Simulation summary

LAK + Boltzmann transport with a constant mean free path run on Nb3Be2 (space group P4/mbm), r2SCAN structure (remark: the same calculation in r2SCAN missed its lab check) finished: apparent Hall density at T = 295 K based on the magnitude of the average R_H = 2.86 ×10²² cm⁻³, μ_Hall/ℓ (T = 295 K, MFP ℓ in nm) = 2.31 cm²/(V s)
LAK + Boltzmann transport with a constant mean free path run on CaRh2P2 (space group I4/mmm), r2SCAN structure (remark: the same calculation in r2SCAN missed its lab check; so anisotropic that a polycrystal's value can lie far from the mean) finished: apparent Hall density at T = 295 K based on the magnitude of the average R_H = 3.57 ×10²² cm⁻³, μ_Hall/ℓ (T = 295 K, MFP ℓ in nm) = 0.886 cm²/(V s)
r2SCAN + Boltzmann transport with a constant mean free path run on ZrCd (space group P4/nmm), r2SCAN structure (remark: this method missed its lab check) finished: apparent Hall density at T = 295 K based on the magnitude of the average R_H = 2.39 ×10²² cm⁻³, μ_Hall/ℓ (T = 295 K, MFP ℓ in nm) = 1.96 cm²/(V s)
r2SCAN + Boltzmann transport with a constant mean free path run on tantalum heminitride (space group P-3m1), r2SCAN structure (remark: this method missed its lab check) finished: apparent Hall density at T = 295 K based on the magnitude of the average R_H = 6.03 ×10²² cm⁻³, μ_Hall/ℓ (T = 295 K, MFP ℓ in nm) = 1.07 cm²/(V s)
r2SCAN + Boltzmann transport with a constant mean free path run on YAuIn (space group P-62m), r2SCAN structure (remark: this method missed its lab check; so anisotropic that a polycrystal's value can lie far from the mean) finished: apparent Hall density at T = 295 K based on the magnitude of the average R_H = 0.353 ×10²² cm⁻³
HSE06 + Boltzmann transport with a constant mean free path run on C14 HfAl2 (space group P63/mmc), r2SCAN structure (remark: the same calculation in r2SCAN missed its lab check) finished: apparent Hall density at T = 295 K based on the magnitude of the average R_H = 0.562 ×10²² cm⁻³, μ_Hall/ℓ (T = 295 K, MFP ℓ in nm) = 2.73 cm²/(V s)
PBEsol + Boltzmann transport with a constant mean free path run on Y3Pt2Ga9 (space group Immm), r2SCAN structure, axes a < b < c (remark: the same calculation in r2SCAN missed its lab check; so anisotropic that a polycrystal's value can lie far from the mean) finished: apparent Hall density at T = 295 K based on the magnitude of the average R_H = 3.56 ×10²² cm⁻³, μ_Hall/ℓ (T = 295 K, MFP ℓ in nm) = 0.862 cm²/(V s)
LAK + Boltzmann transport with a constant mean free path run on AlB2-type NbB2 (space group P6/mmm), r2SCAN structure (remark: the same calculation in r2SCAN missed its lab check) finished: apparent Hall density at T = 295 K based on the magnitude of the average R_H = 5.21 ×10²² cm⁻³, μ_Hall/ℓ (T = 295 K, MFP ℓ in nm) = 2.01 cm²/(V s)
LAK + Boltzmann transport with a constant mean free path run on Pd5Al3 (space group Pbam), r2SCAN structure, axes c < a < b (remark: the same calculation in r2SCAN missed its lab check) finished: apparent Hall density at T = 295 K based on the magnitude of the average R_H = 1.58 ×10²² cm⁻³, μ_Hall/ℓ (T = 295 K, MFP ℓ in nm) = 2.27 cm²/(V s)
HSE06 + Boltzmann transport with a constant mean free path run on La2Ni2In (space group Pbam), r2SCAN structure, axes c < a < b (remark: the same calculation in r2SCAN missed its lab check; so anisotropic that a polycrystal's value can lie far from the mean) finished: apparent Hall density at T = 295 K based on the magnitude of the average R_H = 5.56 ×10²² cm⁻³, μ_Hall/ℓ (T = 295 K, MFP ℓ in nm) = 0.490 cm²/(V s)
r2SCAN + SOC + Boltzmann transport with a constant mean free path run on HfNiAl (space group P-62m), r2SCAN structure (remark: the same calculation in r2SCAN missed its lab check; so anisotropic that a polycrystal's value can lie far from the mean) finished: apparent Hall density at T = 295 K based on the magnitude of the average R_H = 0.258 ×10²² cm⁻³
r2SCAN + SOC + Boltzmann transport with a constant mean free path run on CaC2-type lanthanum carbide, r2SCAN structure (remark: the same calculation in r2SCAN missed its lab check) finished: apparent Hall density at T = 295 K based on the magnitude of the average R_H = 2.29 ×10²² cm⁻³, μ_Hall/ℓ (T = 295 K, MFP ℓ in nm) = 2.15 cm²/(V s)
LAK + Boltzmann transport with a constant mean free path run on L10 NbIr, r2SCAN structure (remark: the same calculation in r2SCAN missed its lab check; the lattice has imaginary phonons at 295 K in one or more functionals) finished: apparent Hall density at T = 295 K based on the magnitude of the average R_H = 8.66 ×10²² cm⁻³, μ_Hall/ℓ (T = 295 K, MFP ℓ in nm) = 1.21 cm²/(V s)
PBEsol + Boltzmann transport with a constant mean free path run on SrHgPb (space group P6_3mc), r2SCAN structure (remark: the same calculation in r2SCAN missed its lab check) finished: apparent Hall density at T = 295 K based on the magnitude of the average R_H = 0.160 ×10²² cm⁻³, μ_Hall/ℓ (T = 295 K, MFP ℓ in nm) = 7.35 cm²/(V s)
PBEsol + Boltzmann transport with a constant mean free path run on AuGa (space group Pnma), r2SCAN structure, axes b < a < c (remark: the same calculation in r2SCAN missed its lab check; so anisotropic that a polycrystal's value can lie far from the mean) finished: apparent Hall density at T = 295 K based on the magnitude of the average R_H = 77.5 ×10²² cm⁻³, μ_Hall/ℓ (T = 295 K, MFP ℓ in nm) = 0.0611 cm²/(V s)
LAK + Boltzmann transport with a constant mean free path run on C15 LuRh2 (space group Fd-3m), r2SCAN structure (remark: the same calculation in r2SCAN missed its lab check) finished: apparent Hall density at T = 295 K based on the magnitude of the average R_H = 4.01 ×10²² cm⁻³, μ_Hall/ℓ (T = 295 K, MFP ℓ in nm) = 1.04 cm²/(V s)